formula, space group, case, method, electronic density of states near the Fermi level (within about 0.4 eV) [states/eV per atom]
ScHfAl4, F-43m, "neutral Hf vacancy, 48-atom cell", LDA, 0.463
Hf2Ta2Se7Te, Pm, "substitutional bismuth on the selenium site (site 5 of 7), 1 in 14", r2SCAN+D3(BJ), 0.421